Computed values

Compound & System & Theory & Remark & Result \\
\hline
monoclinic HfO$_2$ & defect pair of sulfur replacing oxygen and a copper interstitial defect, charge +2, spin 1/2, on the O site with 3 Hf at a mean 2.08 Å, about C1 symmetry, nucleus: O with 1 Cu at 1.91 Å and 3 Hf at 2.16 to 2.20 Å, 1.91 Å from the atom with the most spin & r2SCAN on HSE06 geometries & in a test radical the isotropic part was over 25% off the all-electron value & ¹⁷O hyperfine coupling (A$_{xx}$ + A$_{yy}$ + A$_{zz}$)/3 -51.1 MHz; anisotropic part b of the ¹⁷O hyperfine interaction (A∥ = a$_{iso}$ + 2b) -20.9 MHz \\
alpha-Al$_2$O$_3$ & platinum interstitial defect, charge +1, spin 1/2, about C1 symmetry, nucleus: O with 3 Al at 1.84 to 2.06 Å and 1 Pt at 2.05 Å, 2.05 Å from the atom with the most spin & r2SCAN on HSE06 geometries & in a test radical the isotropic part was over 25% off the all-electron value & ¹⁷O hyperfine coupling (A$_{xx}$ + A$_{yy}$ + A$_{zz}$)/3 -47.2 MHz; anisotropic part b of the ¹⁷O hyperfine interaction (A∥ = a$_{iso}$ + 2b) -17.3 MHz \\
baddeleyite (ZrO$_2$) & defect pair of silicon replacing zirconium and yttrium replacing zirconium, charge 0, spin 1/2, about C1 symmetry, nucleus: O with 3 Zr at 2.10 to 2.22 Å and 1 O at 2.18 Å, 2.18 Å from the atom with the most spin & PBEsol on HSE06 geometries & a lower, rearranged state exists & ¹⁷O hyperfine coupling (A$_{xx}$ + A$_{yy}$ + A$_{zz}$)/3 -40.6 MHz; anisotropic part b of the ¹⁷O hyperfine interaction (A∥ = a$_{iso}$ + 2b) -53.6 MHz; ¹⁷O NQCC -5.74 MHz; Voronoi atomic spin population ρ 0.350 electrons \\